optB88-vdW//r2SCAN+rVV10 predicts that MoCl5 adsorbed on a full inhibitor layer of butanethiol (bound by BuSH → C4H9S* + ½ H2; 5.3 per nm²) on W(110) with a (2×1) overlayer of 0.5 ML O in threefold hollow sites (1.70 nm² supercell) (remark: not checked against measurements; the adsorbed precursor is ionized, so this holds only at about one per cell) has a molecular E_ads, negative for exothermic adsorption of -1.37 eV.